Simulation summary

With GGA-PBEsol, we obtain for CoPt2Al4 in P2/m an enthalpy of formation of -0.82 eV/atom.